Simulation summary

Compound & Space group & Case & Theory & Remark & Result & measured \\
\hline
ordered AlSe₀.₅S₀.₅ & P6̄m2, #187 & neutral Al vacancy (next to 1 Al and 3 Se), 32-atom cell, from the pure elements & PBE+D3(BJ) & - & formation enthalpy 2.5 eV & - \\
OSeZn₂ & Cmmm, #65 & - & DFT-r2SCAN & - & computed VBM–CBM gap 0.6 eV & - \\
ordered PbS₀.₅Se₀.₅ & R3̄m, #166 & (112̄0) facet, 4.2 Å film & DFT-PBE & doubtful: it includes the strain energy of another functional's geometry & surface energy per unit area 0.2 J/m2 & - \\
AlB₄Mg & Immm, #71 & Cd substituting for Al, 1 in 4 & DFT-r2SCAN & doubtful & substitution energy E_sub 2.3 eV & - \\
AlAs₄BGa₂ & Pm, #6 & - & HSE06@PBE & - & computed VBM–CBM gap 1.2 eV & - \\
CoMnNi₂ & Pmmm, #47 & (110) facet, 5.9 Å film & MEAM (force field) & not the ground state & surface energy per unit area 1.6 J/m2 & - \\
Al3N2P & Imm2 & (100) surface, 5.0 Å film & DFT-PBE & - & computed VBM–CBM gap 1.1 eV & - \\
Mo₂S₆W & Cm, #8 & 2D form, 2 layers & HSE06@PBE & doubtful & electron affinity χ 3.7 eV & - \\
CdMg₃SSeTe₂ & Pmm2, #25 & - & LAK & - & computed VBM–CBM gap 2.3 eV & - \\
calcium stannate & I4/mcm, #140 & - & DFT-PBE & - & density 5.314 g/cm^3; mean nearest-neighbour distance 2.143 Å; unit-cell parameter a 5.618 Å; unit cell dimension c 8.191 Å; average bond length from Sn to its 6 closest atoms 2.063 Å & CaSnO3 (perovskite type, Pnma): density 5.572 g/cm³ (X-ray cell volume) \\
AlILiP & R3m, #160 & - & DFT (LDA) & - & formation energy per atom -0.3 eV atom⁻¹ & - \\
PtSe₂Te₂Ti & P3̄m1, #164 & Br substituting for Te, 25% Br & rev-vdW-DF2 & - & unit-cell parameter a 3.743 Å; unit cell dimension c 11.78 Å; ⟨d⟩ from the doped site to its 3 NNs 2.691 Å; ΔV/V (per-atom volumes) -0.651 % & - \\
Cd₂S₃Te₂Zn₃ & R3m, #160 & - & DFT-PBEsol & - & minimum optical phonon frequency ω_min at the Γ point (imaginary modes negative) 22.62 cm-1 & - \\
C₃GeSi₂ & P3m1, #156 & - & PBE0@PBE & - & computed width of the largest electronic gap close to EF 2.807 eV; computed gap between the highest occupied and lowest unoccupied levels 2.807 eV & - \\
ZrTi3Mo4Si8 & C2 & neutral C interstitial, 32-atom cell, from the pure elements & DFT-PBE & doubtful: it includes the strain energy of another functional's geometry & formation enthalpy 1.2 eV & - \\
wurtzite magnesium telluride & P6₃mc, #186 & (101̄0) facet, 8.0 Å film & DFT-r2SCAN & - & ionization potential 6.1 eV & - \\